First-principles data

Formula	Space group	System	Theory	Remark	Result
In3BiTe4	I4/mmm	(100) surface, 15.6 Å film	DFT (LDA)	doubtful: it includes the strain energy of another functional's geometry	surface energy 0.37 J/m²
NbNi2Sn	Fm-3m	Ga substituting for Sn, 1 in 8	DFT (PBEsol)	doubtful	density of states within about 0.4 eV of the Fermi level 0.600 states/eV per atom
Zn2SiO4-V	Imma	B substituting for Si, 1 in 4	BEEF-vdW	-	substitution energy 3.87 eV
CeH2P2O6	P-3m1, #164	ultrathin sheet, 3 monolayers	HSE06+D3	doubtful: the cell may not be fully relaxed	calculated smallest direct gap 3.415 eV
NbW5Mo2 intermetallic	I4/mmm, #139	neutral Mo on the Nb site (MoNb), supercell size: 32 atoms	r²SCAN+SOC	-	density of states within about 0.4 eV of the Fermi level 0.416 states/eV per atom
Li6PO5Cl	F-43m	neutral Li vacancy, 52-atom cell	evGW@r²SCAN	doubtful	calculated widest gap near the Fermi level 4.933 eV
ScZr5Zn4 intermetallic	P4/mmm, #123	(110) surface, d_slab = 6.9 Å	hybrid DFT (HSE06)	-	calculated band gap 0.00 eV
Ni2VP3 (nickel vanadium phosphide)	Pmc2_1, #26	(010) surface, d_slab = 8.6 Å	PBEsol+DMFT	-	calculated band gap 0.00 eV
Cu2Ge (copper germanide)	P4/nmm, #129	(001) surface, d_slab = 11.9 Å	HISS	doubtful: it includes the strain energy of another functional's geometry	surface energy 0.86 J/m²
B4P2AsSb	Pmm2, #25	neutral B vacancy defect (VB) (next to 2 As and 2 P), supercell size: 32 atoms	r²SCAN+rVV10	doubtful: the moment doesn't fit the electron count, so bands are partly filled on this k-mesh	net spin moment of the cell 1.823 μB; largest spin moment on one atom 0.138 μB
Zr6CuTe2 (zirconium copper telluride)	P-62m, #189	-	optPBE-vdW	-	density of states within about 0.2 eV of the Fermi level 0.575 states/eV per atom
PtTeCl2	P-1, #2	ultrathin sheet, 1L nanosheet	rev-vdW-DF2	doubtful	hole mass (harmonic mean over directions) 1.688 m_e
Ru2Co2NiSi10 (ruthenium cobalt nickel silicide)	C2/m, #12	(110) surface, d_slab = 9.1 Å	hybrid DFT (HSE06)	-	calculated band gap 0.00 eV
Pb4Se3Te	Imm2, #44	-	PET-MAD-S 1.6 (machine-learned potential)	-	volume 31.1 Å³ per atom
Zr6C2O(010) surface	Pnnm, #58	d_slab = 8.5 Å	hybrid DFT (HSE06)	doubtful: it includes the strain energy of another functional's geometry	surface energy 2.32 J/m²
MgYPd2	P4/mmm	-	DFT (PBEsol)	-	elastic constant C13 85.86 GPa; elastic constant C33 145.3 GPa; elastic constant C44 40.04 GPa; Poisson's ratio (Hill average) 0.350; longitudinal speed of sound in a polycrystal 4.414 km/s; transverse speed of sound in a polycrystal 2.119 km/s